Simulation summary

Task: estimate the rVV10 result for a free-standing 2D crystal of copper(I) sulfate (Cu₂SO₄) [Fddd] (layer count 3).
Answer: E_vac − E_VBM 5.39 eV

Q: What does PET-OMat-S (machine-learned potential) give for neutral V_Hf in hafnia (HfO₂) [P4₂/nmc] (Hf-rich limit, 24-atom supercell)?
A: The defect formation enthalpy ΔH_f is 16.28 eV.

Task: estimate the DFT-r2SCAN result for VTaC2 [P4/mmm].
Answer: elastic stiffness constant C13 123.2 GPa, elastic stiffness constant C33 720.3 GPa, elastic stiffness constant C44 196.5 GPa, VRH Poisson's ratio 0.212, isotropic aggregate V_P 7.767 km s⁻¹ and polycrystalline shear wave velocity 4.697 km s⁻¹

Q: What does RPBE give for a (110) film of MgO (about 10 Å thick, with Zn for the outermost Mg)?
A: The EA is 4.27 eV.